Computed values

When a TaN(111)/t-ZrO2(100)/TaN(111) capacitor (P42/nmc film, Ta-terminated electrodes) under short-circuit boundary conditions (8 cation planes thick, clamped to the polar phase's lattice, pseudocubic indices, fourfold axis in the plane along the polar phase's long axis, rock-salt TaN strained to fit the film, abrupt single-domain model, at the narrower of its two interfaces) is calculated with r²SCAN+rVV10 (remark: not checked against measurements; an electrode reconstructed), the O(film)–Ta(electrode) contacts per unit interface area is 18.8 per nm², the shortest O(film)–Ta(electrode) distance is 1.91 Å, the average length of interfacial contacts between O atoms of the film and Ta atoms of the electrode is 2.19 Å, the Zr(film)–N(electrode) contacts per unit interface area is 1.3 per nm², the shortest Zr(film)–N(electrode) distance is 2.08 Å and the average length of interfacial contacts between Zr atoms of the film and N atoms of the electrode is 2.08 Å.